Within DFT (PBE), HfNbGe₂ in R3̄m, #166 is found to have an average volume per atom of 19.0 Å3/atom.
CrO₃ (chromic anhydride) in Ama2, #40 (uniaxial [100] strain of +3%) was studied in r²SCAN+D3(BJ), where its E_strained − E_unstrained equals 3.622 meV per atom and its stress along the uniaxial loading direction (positive for tension) equals 2.961 GPa.
Cs₂RbBr₃ in I4/mmm, #139 was studied in DFT (PBE) (remark: without LO-TO splitting), where its highest-frequency Γ mode without LO–TO splitting equals 81 cm^-1.
Within PBE+D3(BJ), PbSnAs₂ in R3m, #160 is found to have an average volume per atom of 33.6 Å3/atom.